Calculated properties

Formula  System  Method  Remark  Result
Si nitride Si-N bond cleavage by NH2O⁻ (SiF3-NHSiH3 cluster, aqueous phase)  3 additional explicit H₂O, etchant at 1 mol L⁻¹, associative reaction path  LC-ωPBE-D3(BJ)/SMD//B3LYP-D4  this method missed its lab check  Gibbs energy of the reactant complex relative to the separated reactants (25 °C) 4.1 kJ/mol; Gibbs energy of the first transition state relative to the separated reactants (Si-N forms and H transfer, 25 °C) 19.0 kJ/mol; Gibbs energy of the first intermediate relative to the separated reactants (adduct, 25 °C) -50.7 kJ/mol; Gibbs energy of the second transition state relative to the separated reactants (Si-O forms and Si-N breaks, 25 °C) -18.7 kJ/mol; Gibbs energy of the second intermediate relative to the separated reactants (adduct, 25 °C) -68.3 kJ/mol; Gibbs energy of the third transition state relative to the separated reactants (Si-O forms, 25 °C) -27.7 kJ/mol
breaking of the Si-O bond in a cluster model of SiO2, Si(OSiH3)(OH)2-OSiH3, on reaction with H2F3⁻ in the aqueous phase  3 additional explicit H₂O, etchant at 1 mol L⁻¹, associative reaction path  r2SCAN-D4/SMD//B3LYP-D4  this method missed its lab check  Gibbs energy of the reactant complex relative to the separated reactants (25 °C) 0.0 kJ/mol; Gibbs energy of the first transition state relative to the separated reactants (Si-F forms, 25 °C) 41.5 kJ/mol; Gibbs energy of the intermediate relative to the separated reactants (adduct, 25 °C) 18.8 kJ/mol; Gibbs energy of the second transition state relative to the separated reactants (Si-O breaks and 2 H transfers, 25 °C) 28.4 kJ/mol; Gibbs energy of the product complex relative to the separated reactants (25 °C) -0.8 kJ/mol
aqueous Ge-Ge hydrolysis in SiGe modeled as the GeH(GeH3)(SiH3)-GeH3 cluster  extra explicit H2O: 3, medium: pure water, mechanism: direct with no adduct  r2SCAN-D4/SMD//B3LYP-D4  this method missed its lab check  Gibbs energy of the reactant complex relative to the separated reactants (25 °C) 19.3 kJ/mol; Gibbs energy of the first transition state relative to the separated reactants (2 Ge-O bonds form and Ge-Ge breaks, 25 °C) 179.2 kJ/mol; Gibbs energy of the intermediate relative to the separated reactants (with the bond broken and a new group on the center, 25 °C) 170.8 kJ/mol; Gibbs energy of the product complex relative to the separated reactants (25 °C) 48.0 kJ/mol
oxidation of the Si-Si bond in the silicon cluster model Si(OH)3-SiH3 by aqueous H2O2/NH3  3 extra waters included explicitly, relative to the preassociated etchant at 1 M, multistep oxidation path  LC-ωPBE-D3(BJ)/SMD//B3LYP-D4  this method missed its lab check  Gibbs energy of the reactant complex relative to the separated reactants (25 °C) 27.5 kJ/mol; Gibbs energy of the first transition state relative to the separated reactants (Si-O forms, 25 °C) 50.1 kJ/mol; Gibbs energy of the intermediate relative to the separated reactants (adduct, 25 °C) 38.5 kJ/mol; Gibbs energy of the second transition state relative to the separated reactants (Si-O forms, Si-Si breaks, O-O breaks and H transfer, 25 °C) 77.9 kJ/mol; Gibbs energy of the product complex relative to the separated reactants (25 °C) -514.6 kJ/mol
breaking of the Si-Ge bond in a cluster model of SiGe, SiH(OH)2-GeH3, on reaction with OH⁻ in the aqueous phase  3 additional explicit H₂O, etchant at 1 mol L⁻¹, associative reaction path  ωB97M-V/SMD//B3LYP-D4  this method missed its lab check  Gibbs energy of the reactant complex relative to the separated reactants (25 °C) -9.7 kJ/mol; Gibbs energy of the first transition state relative to the separated reactants (Si-O forms, 25 °C) 35.5 kJ/mol; Gibbs energy of the first intermediate relative to the separated reactants (adduct, 25 °C) 1.9 kJ/mol; Gibbs energy of the second intermediate relative to the separated reactants (with the bond broken and a new group on the center, 25 °C) -50.5 kJ/mol; Gibbs energy of the third transition state relative to the separated reactants (H transfer, 25 °C) -23.9 kJ/mol; Gibbs energy of the product complex relative to the separated reactants (25 °C) -112.8 kJ/mol
Si–O bond-breaking step in the wet etching of SiO2 (modeled by the SiF3-OSiH3 cluster) by aqueous HF with HCl  microsolvated by 3 additional H2O, c(preassociated etchant) = 1 mol/L, associative path  PBE0-D3(BJ)/SMD//B3LYP-D4  this method missed its lab check  Gibbs energy of the reactant complex relative to the separated reactants (25 °C) 25.8 kJ/mol; Gibbs energy of the first transition state relative to the separated reactants (Si-F forms and H transfer, 25 °C) 41.0 kJ/mol; Gibbs energy of the first intermediate relative to the separated reactants (adduct, 25 °C) 30.0 kJ/mol; Gibbs energy of the second intermediate relative to the separated reactants (adduct, 25 °C) 38.2 kJ/mol; Gibbs energy of the third intermediate relative to the separated reactants (adduct, 25 °C) 26.5 kJ/mol; Gibbs energy of the fourth transition state relative to the separated reactants (Si-O breaks and H transfer, 25 °C) 47.9 kJ/mol
NH3-aided reaction of Si(NH2)2(OH)-NHSiH3 (SiN cluster model) with liquid water to break the Si-N bond  3 additional explicit H₂O, etchant at 1 mol L⁻¹, associative reaction path  PBE0-D3(BJ)/SMD//B3LYP-D4  this method missed its lab check  Gibbs energy of the reactant complex relative to the separated reactants (25 °C) 13.2 kJ/mol; Gibbs energy of the first transition state relative to the separated reactants (Si-O forms and H transfer, 25 °C) 50.9 kJ/mol; Gibbs energy of the first intermediate relative to the separated reactants (adduct, 25 °C) 47.5 kJ/mol; Gibbs energy of the second intermediate relative to the separated reactants (adduct, 25 °C) -2.6 kJ/mol; Gibbs energy of the third transition state relative to the separated reactants (H transfer, 25 °C) 33.0 kJ/mol; Gibbs energy of the third intermediate relative to the separated reactants (adduct, 25 °C) 34.6 kJ/mol
Si–F cleavage through H3PO4-assisted water attack on Si(OH)3-F in aqueous solution  3 additional explicit H₂O, etchant at 1 mol L⁻¹, associative reaction path  LC-ωPBE-D3(BJ)/SMD//B3LYP-D4  this method missed its lab check  Gibbs energy of the reactant complex relative to the separated reactants (25 °C) 14.8 kJ/mol; Gibbs energy of the first transition state relative to the separated reactants (Si-O forms, 25 °C) 56.0 kJ/mol; Gibbs energy of the first intermediate relative to the separated reactants (adduct, 25 °C) 45.5 kJ/mol; Gibbs energy of the second intermediate relative to the separated reactants (adduct, 25 °C) 55.2 kJ/mol; Gibbs energy of the third transition state relative to the separated reactants (Si-F breaks and H transfer, 25 °C) 74.0 kJ/mol; Gibbs energy of the product complex relative to the separated reactants (25 °C) 40.5 kJ/mol